oxygen vacancy with incorporated fluorine near the interface between amorphous Al2O3 and the amorphous SiO2 beneath it (0.5 Å into the a-SiO2 from interface 1) was studied in HISS (remark: one site in one model; includes a wider rearrangement of the stack; not checked against measurements), where its dissociation energy for release of a free F atom, defect charge q = +1 in both initial and final states equals 7.40 eV, its E_bind of F (isolated-atom reference, positive = stable against loss of the atom), E_F at mid-gap of amorphous Al2O3 equals 6.28 eV and its energy gain on capture of a free F atom (positive if bound), Fermi level at the a-Al2O3 conduction band minimum equals 5.97 eV.